Computed values

BF<sub>3</sub> adsorbed on the amorphous SiO<sub>2</sub> surface carrying 4.1 OH per square nanometre, molecularly adsorbed at 0.69 per nm² | r²SCAN+rVV10 (remark: one small patch, and a learned potential made the glass; the surface is metastable, as it has a lower form; at best metastable, as a reacted form is lower in r2SCAN+rVV10) | deformation energy of the substrate 0.51 eV | deformation energy of the adsorbate 1.20 eV | ΔE<sub>int</sub> of the deformed adsorbate and slab -2.56 eV | nonlocal correlation contribution to the adsorption energy (dispersion) -0.15 eV | zero-point vibrational energy difference upon adsorption 0.03 eV | highest harmonic ν̃ of the adsorbate 1292 cm^-1